Formula; Case; Method; E_strained − E_unstrained [meV atom⁻¹]; ⟨σ∥⟩ (tension positive) [GPa]
high-temperature tetragonal NbPO5; ε_biax = +1.6% in the (100) plane, all other strains zero; SevenNet-0+D3(BJ) (machine-learned potential); 4.798; 3.683